Ba2HoNbO6 (Fm-3m) by r²SCAN → calculated density 6.94 g/cm^3, signed distance to the hull of all other phases (positive above) -72 meV atom⁻¹
Co8Ge (No. 139) by GGA-PBEsol → calculated density 9.46 g/cm^3, signed distance to the hull of all other phases (positive above) 22 meV atom⁻¹, N(EF) 0.99 per eV per atom
TbLiSb2 (No. 129) by r²SCAN → calculated density 6.93 g/cm^3, signed distance to the hull of all other phases (positive above) 11 meV atom⁻¹, N(EF) 0.23 per eV per atom
Dy2TeSe2 (Pnma) by r²SCAN+rVV10 → calculated density 7.73 g/cm^3, signed distance to the hull of all other phases (positive above) 39 meV atom⁻¹
Rh7B3 (P63mc) by r²SCAN → calculated density 10.77 g/cm^3, signed distance to the hull of all other phases (positive above) 18 meV atom⁻¹, cohesive energy per atom 5.91 eV per atom, N(EF) 0.96 per eV per atom; vs expt.: density 10.823 g/cm³ (X-ray)
chalcopyrite InCuSe2 (No. 122) by r²SCAN → calculated density 5.68 g/cm^3, signed distance to the hull of all other phases (positive above) -35 meV atom⁻¹, cohesive energy per atom 3.40 eV per atom; vs expt.: density 5.77 g/cm³ (chalcopyrite), cohesive energy 3.239 eV per atom (mass spectrometry)
In2AgAsTe2 (No. 119) by r²SCAN+rVV10 → calculated density 5.84 g/cm^3, signed distance to the hull of all other phases (positive above) 11 meV atom⁻¹, cohesive energy per atom 3.07 eV per atom
CuGePS (No. 160) by r²SCAN → calculated density 4.42 g/cm^3, signed distance to the hull of all other phases (positive above) -13 meV atom⁻¹, cohesive energy per atom 3.82 eV per atom
Ho2CCl2 (No. 166) by rev-vdW-DF2 → calculated density 6.47 g/cm^3, signed distance to the hull of all other phases (positive above) -22 meV atom⁻¹
Ga3ZnGd (No. 221) by r²SCAN+rVV10 → calculated density 7.75 g/cm^3, signed distance to the hull of all other phases (positive above) 127 meV atom⁻¹, cohesive energy per atom 3.39 eV per atom, N(EF) 0.35 per eV per atom
Zr2La2O5S2 (No. 139) by r²SCAN → calculated density 5.07 g/cm^3, signed distance to the hull of all other phases (positive above) -9 meV atom⁻¹, cohesive energy per atom 6.99 eV per atom
Mn3As (No. 63) by r²SCAN → calculated density 7.03 g/cm^3, signed distance to the hull of all other phases (positive above) 156 meV atom⁻¹, cohesive energy per atom 3.26 eV per atom, N(EF) 0.53 per eV per atom
Sc3Te4 (No. 160) by r²SCAN+rVV10 → calculated density 5.33 g/cm^3, signed distance to the hull of all other phases (positive above) 84 meV atom⁻¹, cohesive energy per atom 4.61 eV per atom, N(EF) 0.34 per eV per atom
ZnNi4Zr (No. 216) by r²SCAN+rVV10 → calculated density 8.69 g/cm^3, signed distance to the hull of all other phases (positive above) -22 meV atom⁻¹, cohesive energy per atom 4.93 eV per atom, N(EF) 0.57 per eV per atom
beta-Zn3P2O8 by r²SCAN+rVV10 → calculated density 4.41 g/cm^3, signed distance to the hull of all other phases (positive above) 8 meV atom⁻¹, cohesive energy per atom 4.85 eV per atom; vs expt.: Zn3P2O8 (monoclinic): density 4 g/cm³ (288 K)
alpha-Ti (P63/mmc) by r²SCAN → calculated density 4.59 g/cm^3, signed distance to the hull of all other phases (positive above) 22 meV atom⁻¹, cohesive energy per atom 4.67 eV per atom, N(EF) 0.81 per eV per atom; vs expt.: density 4.51 g/cm³ (α, hexagonal close-packed, 298 K), cohesive energy 4.85 eV per atom (0 K)